First-principles data

[r²SCAN] amorphous 3:1:1 indium-gallium-zinc oxide, In atom (bonded to 6 O; 3.51 Å from the defect) at an O vacancy (charge +2; the missing O was bonded to 2 In and 1 Ga; nearest metals Ga at 2.1 Å, In at 2.2 Å, In at 2.3 Å, In at 3.1 Å and Zn at 3.4 Å) (remark: such values missed their lab check, which had only other elements; a learned potential made the glass): C_Q (e²qQ/h) of ¹¹⁵In = -293 MHz, quadrupole asymmetry parameter η = 0.73
[r2SCAN with semicore states] amorphous In-Ga-O with In:Ga = 3:1, In atom (bonded to 6 O at 2.07 to 2.50 Å), pristine, quenched model 7 (remark: such values missed their lab check, which had only other elements; a learned potential made the glass): C_Q (e²qQ/h) of ¹¹⁵In = 278 MHz
[LAK on r2SCAN geometries] amorphous 3:2:1 indium-gallium-zinc oxide, In atom (bonded to 4 O; 3.84 Å from the defect) at interstitial H (charge -1; as H on metal; nearest metals In at 1.8 Å, In at 2.2 Å, Ga at 3.0 Å, Zn at 3.6 Å and In at 3.7 Å) (remark: such values missed their lab check, which had only other elements; a learned potential made the glass; usually not the lowest form at this charge; includes a lasting rearrangement of the glass): C_Q (e²qQ/h) of ¹¹⁵In = -175 MHz
[LAK on r2SCAN geometries] amorphous In-Zn-O with In:Zn = 5:1, In atom (bonded to 6 O at 2.11 to 2.28 Å), pristine, quenched model 6 (remark: such values missed their lab check, which had only other elements; a learned potential made the glass): C_Q (e²qQ/h) of ¹¹⁵In = 177 MHz
[HSE06 on r2SCAN geometries] amorphous 4:1:1 indium-gallium-zinc oxide, In atom (bonded to 6 O; 3.65 Å from the defect) at an O vacancy (charge +2; the missing O was bonded to 3 In; nearest metals In at 2.3 Å, In at 2.4 Å, In at 2.8 Å, In at 3.6 Å and In at 3.6 Å) (remark: such values missed their lab check, which had only other elements; a learned potential made the glass; includes a lasting rearrangement of the glass): C_Q (e²qQ/h) of ¹¹⁵In = 140 MHz
[r²SCAN] amorphous In-Ga-Zn oxide (In:Ga:Zn = 10:1:1), In atom (bonded to 6 O; 3.06 Å from the defect) at interstitial H (charge -1; as a hydroxyl; nearest metals In at 2.7 Å, In at 2.8 Å, In at 2.8 Å, In at 3.0 Å and In at 3.0 Å) (remark: such values missed their lab check, which had only other elements; a learned potential made the glass; metals trap two of the electrons, and in HSE06 such forms are almost never as stable as charge +1; includes a lasting rearrangement of the glass): C_Q (e²qQ/h) of ¹¹⁵In = 187 MHz, quadrupole asymmetry parameter η = 0.89
[LAK on r2SCAN geometries] amorphous In-Zn oxide (In:Zn = 1:2), In atom (bonded to 4 O at 2.01 to 2.08 Å), defect-free, quenched sample 5 (remark: such values missed their lab check, which had only other elements; a learned potential made the glass): C_Q (e²qQ/h) of ¹¹⁵In = 156 MHz
[HSE06 on r2SCAN geometries] amorphous In-Zn-O with In:Zn = 2:1, In atom (bonded to 6 O; 3.66 Å from the defect) at interstitial H (charge -1; as H on metal; nearest metals Zn at 1.9 Å, In at 2.0 Å, Zn at 2.1 Å, Zn at 2.8 Å and In at 3.3 Å) (remark: such values missed their lab check, which had only other elements; a learned potential made the glass; usually not the lowest form at this charge): C_Q (e²qQ/h) of ¹¹⁵In = -284 MHz
[r2SCAN with semicore states] amorphous In-Ga-O with In:Ga = 2:1, In atom (bonded to 6 O at 2.13 to 2.36 Å), pristine, quenched model 5 (remark: such values missed their lab check, which had only other elements; a learned potential made the glass; the sign means little, as η is near 1): C_Q (e²qQ/h) of ¹¹⁵In = -148 MHz
[HSE06 on r2SCAN geometries] In2O3 with an amorphous structure, In atom (bonded to 6 O; 3.60 Å from the defect) at interstitial H (charge +1; as a hydroxyl; nearest metals In at 2.4 Å, In at 2.4 Å, In at 2.5 Å, In at 2.7 Å and In at 3.5 Å) (remark: such values missed their lab check, which had only other elements; a learned potential made the glass; the structure isn't a minimum in HSE06): C_Q (e²qQ/h) of ¹¹⁵In = 185 MHz
[HSE06 on r2SCAN geometries] a-InGaZnO4 (cooling rate 270 K/ps), In atom (bonded to 6 O; 2.57 Å from the defect) at an O vacancy with one H 4.0 Å away (charge -1; as H on metal; the missing O was bonded to 2 In and 1 Ga; the metals nearest to the vacant site are Zn at 1.7 Å, In at 2.0 Å, In at 2.5 Å, Zn at 3.0 Å and Ga at 3.5 Å) (remark: such values missed their lab check, which had only other elements; a learned potential made the glass; it may ionize in a larger cell; metals trap two of the electrons, and in HSE06 such forms are almost never as stable as charge +1; the sign means little, as η is near 1): C_Q (e²qQ/h) of ¹¹⁵In = -324 MHz
[LAK on r2SCAN geometries] amorphous In-Ga-O with In:Ga = 1:2, In atom (bonded to 6 O at 2.05 to 2.49 Å), pristine, quenched model 6 (remark: such values missed their lab check, which had only other elements; a learned potential made the glass): C_Q (e²qQ/h) of ¹¹⁵In = -152 MHz
[HSE06 on r2SCAN geometries] amorphous 1:4:1 indium-gallium-zinc oxide, In atom (bonded to 6 O; 3.94 Å from the defect) at an O vacancy holding one H (charge +1; as H on metal; the missing O was bonded to 2 Ga; nearest metals Ga at 1.8 Å, Ga at 2.4 Å, Zn at 2.7 Å, Ga at 2.9 Å and Zn at 3.0 Å) (remark: such values missed their lab check, which had only other elements; a learned potential made the glass): C_Q (e²qQ/h) of ¹¹⁵In = 269 MHz